First-principles data

[r²SCAN on HSE06 geometries] hexagonal La2O3, lanthanum-site chromium, charge -2, spin 5/2, about C1 symmetry, nucleus: O with 5 La at 2.42 to 2.80 Å, 3.0 Å from the atom with the most spin (remark: this charge is never the stable one; the ground state is unsure; in a test radical the isotropic part was over 25% off the all-electron value): isotropic ¹⁷O hyperfine coupling a = -6.24 MHz, axial ¹⁷O hyperfine coupling b (A∥ = a + 2b) = -1.43 MHz
[PBEsol on HSE06 geometries] monoclinic ZrO2, zirconium-site ruthenium, charge -1, spin 1/2, about C1 symmetry, nucleus: O with 1 Ru at 2.00 Å and 2 Zr at 2.05 to 2.08 Å, 2.0 Å from the atom with the most spin: isotropic ¹⁷O hyperfine coupling a = -1.04 MHz, axial ¹⁷O hyperfine coupling b (A∥ = a + 2b) = -5.58 MHz, quadrupole coupling eQVzz/h of ¹⁷O = -3.58 MHz, net spin on the atom (in its Voronoi cell) = 0.030 electrons
[r²SCAN on HSE06 geometries] α-quartz SiO2 [P3_221, no. 154], gallium–sulfur complex (Ga_Si–S_O), charge +2, spin 1/2, about C1 symmetry, nucleus: O with 1 S at 1.58 Å and 1 Si at 1.74 Å, 1.58 Å from the atom with the most spin (remark: in a test radical the isotropic part was over 25% off the all-electron value): isotropic ¹⁷O hyperfine coupling a = -30.2 MHz, axial ¹⁷O hyperfine coupling b (A∥ = a + 2b) = -30.8 MHz
[r²SCAN on HSE06 geometries] monoclinic HfO2, tin–tungsten complex (Sn_Hf–W_Hf), charge -2, spin 1, about C1 symmetry, nucleus: O with 3 Hf at 2.15 to 2.21 Å and 1 W at 2.16 Å, 2.16 Å from the atom with the most spin (remark: in a test radical the isotropic part was over 25% off the all-electron value): isotropic ¹⁷O hyperfine coupling a = -4.39 MHz, axial ¹⁷O hyperfine coupling b (A∥ = a + 2b) = -1.98 MHz
[PBEsol on HSE06 geometries] rutile SnO2 [P4_2/mnm, no. 136], aluminum–indium complex (Al_Sn–In_Sn), charge -1, spin 1/2, about Cs symmetry, nucleus: O with 1 Al at 1.95 Å and 2 Sn at 2.05 to 2.06 Å, 2.68 Å from the atom with the most spin, mean of 2 alike: isotropic ¹⁷O hyperfine coupling a = -3.31 MHz, axial ¹⁷O hyperfine coupling b (A∥ = a + 2b) = -10.4 MHz, quadrupole coupling eQVzz/h of ¹⁷O = 4.77 MHz, net spin on the atom (in its Voronoi cell) = 0.066 electrons
[DD-PBE0 on HSE06 geometries] α-Al2O3 [R-3c, no. 167], magnesium–yttrium complex (Mg_Al–Y_Al), charge +2, spin 3/2, about C1 symmetry, nucleus: O with 3 Al at 1.89 to 2.14 Å, with the most spin: isotropic ¹⁷O hyperfine coupling a = -19.5 MHz, axial ¹⁷O hyperfine coupling b (A∥ = a + 2b) = -39.8 MHz, quadrupole coupling eQVzz/h of ¹⁷O = -12.9 MHz, net spin on the atom (in its Voronoi cell) = 0.773 electrons
[PBEsol on HSE06 geometries] bixbyite Y2O3, hydrogen–hydrogen complex (H_i–H_i), charge +1, spin 1/2, about C1 symmetry, nucleus: O with 4 Y at 2.26 to 2.33 Å and 1 H at 2.33 Å, 2.33 Å from the atom with the most spin (remark: this charge is never the stable one): isotropic ¹⁷O hyperfine coupling a = -18.1 MHz, axial ¹⁷O hyperfine coupling b (A∥ = a + 2b) = -16.5 MHz, quadrupole coupling eQVzz/h of ¹⁷O = -1.42 MHz, net spin on the atom (in its Voronoi cell) = 0.105 electrons
[DFT-HSE06] rutile TiO2, aluminum–fluorine complex (Al_Ti–F_O), charge +1, spin 1/2, about C1 symmetry, nucleus: O with 2 Ti at 1.90 to 1.99 Å and 1 Al at 1.92 Å, 2.67 Å from the atom with the most spin: isotropic ¹⁷O hyperfine coupling a = -6.00 MHz, axial ¹⁷O hyperfine coupling b (A∥ = a + 2b) = -4.34 MHz, net spin on the atom (in its Voronoi cell) = 0.023 electrons, net s spin on the atom (in its PAW sphere) = 0.001 electrons, net p spin on the atom (in its PAW sphere) = 0.021 electrons
[DFT-HSE06] wurtzite ZnO, copper–magnesium complex (Cu_Zn–Mg_Zn), charge +1, spin 1, about C1 symmetry, nucleus: O with 1 Cu at 1.89 Å, 1 Mg at 1.97 Å and 2 Zn at 2.03 to 2.04 Å, 1.89 Å from the atom with the most spin: isotropic ¹⁷O hyperfine coupling a = -11.7 MHz, axial ¹⁷O hyperfine coupling b (A∥ = a + 2b) = -9.85 MHz, net spin on the atom (in its Voronoi cell) = 0.159 electrons, net s spin on the atom (in its PAW sphere) = 0.004 electrons, net p spin on the atom (in its PAW sphere) = 0.139 electrons
[DFT-HSE06] HfSiO4 [I41/amd], P on Si's site next to Si on Hf's site, charge 0, spin 1/2, about C1 symmetry, nucleus: O with 2 Si at 1.66 to 1.77 Å and 1 Hf at 2.29 Å, 1.77 Å from the atom with the most spin: isotropic ¹⁷O hyperfine coupling a = -82.6 MHz, axial ¹⁷O hyperfine coupling b (A∥ = a + 2b) = -8.34 MHz, quadrupole coupling eQVzz/h of ¹⁷O = -5.05 MHz, field-gradient asymmetry η = 0.69, net spin on the atom (in its Voronoi cell) = 0.054 electrons, net s spin on the atom (in its PAW sphere) = 0.009 electrons
[r²SCAN on HSE06 geometries] bixbyite In2O3, magnesium–zirconium complex (Mg_In–Zr_In), charge +1, spin 1/2, on the In site with 6 O at a mean 2.18 Å and the In site with 6 O at a mean 2.19 Å, about C1 symmetry, nucleus: O with 4 In at 2.13 to 2.32 Å, 2.66 Å from the atom with the most spin (remark: in a test radical the isotropic part was over 25% off the all-electron value): isotropic ¹⁷O hyperfine coupling a = -23.9 MHz, axial ¹⁷O hyperfine coupling b (A∥ = a + 2b) = -26.0 MHz
[DD-PBE0 on HSE06 geometries] ordered Hf0.5Zr0.5O2 [Pc, no. 7], aluminum–tungsten complex (Al_Zr–W_Hf), polar orthorhombic phase, Hf and Zr in alternate (001) planes, charge +2, spin 1/2, about C1 symmetry, nucleus: O with 1 Al at 1.93 Å, 1 Hf at 2.28 Å and 1 Zr at 2.53 Å, with the most spin: isotropic ¹⁷O hyperfine coupling a = -44.3 MHz, axial ¹⁷O hyperfine coupling b (A∥ = a + 2b) = -114 MHz, quadrupole coupling eQVzz/h of ¹⁷O = -12.1 MHz, net spin on the atom (in its Voronoi cell) = 0.745 electrons
[r²SCAN on HSE06 geometries] B1 MgO, nitrogen–titanium complex (N_O–Ti_Mg), charge -1, spin 1, about C2 symmetry, nucleus: O with 5 Mg at 2.02 to 2.14 Å and 1 Ti at 2.20 Å, 2.2 Å from the atom with the most spin, mean of 2 alike (remark: in a test radical the isotropic part was over 25% off the all-electron value): isotropic ¹⁷O hyperfine coupling a = -2.33 MHz, axial ¹⁷O hyperfine coupling b (A∥ = a + 2b) = 1.27 MHz
[PBEsol on HSE06 geometries] InGaZnO4 [P2/m, no. 10], gallium-site technetium, Ga and Zn ordered in rows, charge +1, spin 3/2, about Cs symmetry, nucleus: O with 1 Tc at 1.89 Å and 2 Zn at 2.02 Å, 1.89 Å from the atom with the most spin: isotropic ¹⁷O hyperfine coupling a = -1.39 MHz, axial ¹⁷O hyperfine coupling b (A∥ = a + 2b) = 5.13 MHz, quadrupole coupling eQVzz/h of ¹⁷O = -4.66 MHz, net spin on the atom (in its Voronoi cell) = 0.156 electrons
[DD-PBE0 on HSE06 geometries] rutile GeO2, fluorine–vacancy complex (F_O–V_O), charge 0, spin 1/2, about C2v symmetry, nucleus: O with 3 Ge at 1.88 to 1.89 Å, 4.37 Å from the atom with the most spin, mean of 4 alike: isotropic ¹⁷O hyperfine coupling a = -7.74 MHz, axial ¹⁷O hyperfine coupling b (A∥ = a + 2b) = -0.82 MHz, quadrupole coupling eQVzz/h of ¹⁷O = 7.82 MHz, net spin on the atom (in its Voronoi cell) = 0.005 electrons
[r²SCAN on HSE06 geometries] tetragonal SrTiO3, titanium-site molybdenum, charge +1, spin 1/2, about C1 symmetry, nucleus: O with 1 Ti at 1.91 Å, 1 Mo at 2.02 Å and 2 Sr at 2.71 to 2.74 Å, 2.02 Å from the atom with the most spin (remark: some of the distortion may be the host's own; in a test radical the isotropic part was over 25% off the all-electron value): isotropic ¹⁷O hyperfine coupling a = -0.59 MHz, axial ¹⁷O hyperfine coupling b (A∥ = a + 2b) = -3.16 MHz